Crystal  Case  Theory  Remark  C_Q(¹⁷O) [MHz]
InGaZnO4 (amorphous, low density, 5.53 g/cm³)  O atom (bonded to 2 In and 2 Ga; 3.20 Å from the defect) at an O vacancy holding one H (charge +1; as H on metal; the missing O was bonded to 2 In and 1 Zn; nearest metals In at 2.1 Å, In at 2.1 Å, Zn at 2.7 Å, Zn at 3.6 Å and Zn at 3.6 Å)  HSE06 on r2SCAN geometries  such values missed their lab check; a learned potential made the glass  1.58